When PbHg$_2$S$_2$Se in C2, monoclinic is calculated with AK13, the calculated smallest direct gap is 2.123 eV.